mBJ predicts that TlYS2 (R-3m) has a calculated E_g^dir of 2.897 eV.